Calculated properties

rev-vdW-DF2 run on C2H5* dissociation to CH3CH* + H* at the (0001) surface of ruthenium (remark: not checked against measurements) finished: ΔE of reaction with adsorbates at infinite separation = -0.45 eV
ωB97M-V//r2SCAN+rVV10 run on clean GaN(10-10), reaction Mg(C5H5)2(g) → MgC5H5* + C5H5* (dissociative adsorption; MgC5H5 goes to the N atom and C5H5 to the Ga atom) at two top atoms that surface each other across a trough (bare Ga and bare N), 1.32 nm² cell (remark: not checked against measurements) finished: reaction energy ΔE, separated reactants → product = -2.56 eV
optB88-vdW//rev-vdW-DF2 run on MoCl* → Mo* + Cl* on Si-terminated Mo5Si3(110) (remark: this method puts whole depositions too far uphill) finished: ΔE of reaction with adsorbates at infinite separation = 0.61 eV
r2SCAN+rVV10//rev-vdW-DF2 run on reaction Si3H8* + I* → SiH3SiH2SiH2* + HI* on Si-terminated ZrSi2(021) (axes c < a < b) (remark: not checked against measurements; a pose with a barely broken bond is lower) finished: ΔE of reaction with adsorbates at infinite separation = 0.58 eV
r2SCAN+rVV10 run on porous carbon-doped oxide (SiCOH) with a methyl-to-silicon ratio of 2:3 (Si27C18O45H54 supercell), reaction Si-CH3 + HF → Si-F + CH4 of one molecule with one Si-CH3 bond, 3 typical bonds, averaged (remark: this method missed its lab check on reaction energies; the glass is a bond-switching model) finished: reaction energy (relative to the gas-phase molecule and pristine glass, by-product in the gas phase, negative if exothermic) = -1.55 eV
RPBE//rev-vdW-DF2 run on reaction cyclo[CCCHCHCHCH]* → CCHCHCHCHC* on Ru/Si-terminated CsCl-type RuSi(110) (remark: not checked against measurements) finished: ΔE of reaction with adsorbates at infinite separation = 1.04 eV
rev-vdW-DF2 run on the reaction Al(CH3)F2* → Al(CH3)F* + F* on Al-terminated Al3Ti(110) (remark: this method puts whole depositions too far uphill) finished: ΔE of reaction with adsorbates at infinite separation = 0.47 eV
optB88-vdW//rev-vdW-DF2 run on the reaction AlH(Me-amd)* → Al(Me-amd)* + H* on Al/Co-terminated CoAl(110), Me-amd: N,N'-dimethylacetamidinate (remark: this method puts whole depositions too far uphill) finished: ΔE of reaction with adsorbates at infinite separation = -0.05 eV
r2SCAN+rVV10 run on amorphous Si3N4 surface with 4.3 NH2 nm⁻² and 4.3 NH nm⁻², reaction [C2H3O2]* + RuCpEt(CO)2 → [C2H3O2]Ru(C5H5)Et(CO)* + CO (RuCpEt(CO)2 = dicarbonyl(cyclopentadienyl)(ethyl)ruthenium) at a full inhibitor layer of acetic acid (bound by AcOH + NH2* → C2H3O2* + NH3; 4.3 per nm²), 1.16 nm² of surface per supercell (remark: not checked against measurements; its edge-sharing tetrahedra may be unusually reactive; one patch of a glass that a learned potential made; the separated products may be too high; the slab has a lower form) finished: reaction energy including product desorption, relative to the separated reactants = 1.31 eV
rev-vdW-DF2 run on the reaction CH3CH(CH3)NC(CH3)N* → CH3C(CH3)NC(CH3)N* + H* on Cu(111) (remark: not checked against measurements) finished: ΔE of reaction with adsorbates at infinite separation = 0.44 eV
rev-vdW-DF2//r2SCAN+rVV10 run on α-AlF3 (01-12) surface with one additional AlF3 unit on it, ligand transfer F* + SiCl4 → Cl* + SiFCl3, which hands Cl to the added Al atom (originally bonded to 5 F), periodic surface cell, 1.92 nm² in area (remark: not checked against measurements; the product has a lower form) finished: reaction energy at infinite separation of both reactants and products = 0.60 eV, E_des(product) = 0.93 eV
r2SCAN+rVV10//rev-vdW-DF2 run on MoO(OH)* dissociation into MoO* and OH* on Mo(110) (remark: this method puts whole depositions too far uphill) finished: ΔE of reaction with adsorbates at infinite separation = 0.10 eV
optB88-vdW//r2SCAN+rVV10 run on amorphous Al2O3 with 7.2 OH/nm², reaction [C4H4N]* + MoCl5 → Cl* + [C4H4N]MoCl4 at a full inhibitor layer of pyrrole (bound by pyrrole + OH* → C4H4N* + H2O; 2.7 per nm²), less one molecule per cell,, 1.11 nm² of surface per supercell (remark: not checked against measurements; one patch of a glass that a learned potential made; the slab has a lower form) finished: reaction energy including product desorption, relative to the separated reactants = -0.02 eV
r2SCAN+rVV10//rev-vdW-DF2 run on decomposition of adsorbed CH2C to adsorbed CH2 and adsorbed atomic carbon on Ni/Si-terminated NiSi(111) (remark: not checked against measurements; the surface itself rearranges) finished: ΔE of reaction with adsorbates at infinite separation = 0.21 eV
rev-vdW-DF2//r2SCAN+rVV10 run on Si0.5Ge0.5(100)-(2×1), with one F on each dimer atom, etch step (*Si)2GeF2 + F(g) → (*Si)GeF3 + *Si• (F• breaking the Ge-Si back bond, from the Ge side; once the site has reacted with 1 F2), at a site where one Ge atom starts bonded to F at 1.72, F at 1.77, Si at 2.39, Si at 2.40 Å, 1.22 nm² cell (remark: not checked against measurements; one random arrangement of the alloy; the path was followed in a higher electronic state) finished: ΔE_rxn (separated reactants → product) = -3.20 eV
rev-vdW-DF2 run on the reaction Ir(CO)3* + AlH3Cl* → IrH(CO)3* + AlH2Cl* on Al/Ir-terminated IrAl(110) (remark: this method puts whole depositions too far uphill; a bond is so stretched that an adsorbate may be little more than its pieces) finished: ΔE of reaction with adsorbates at infinite separation = -0.02 eV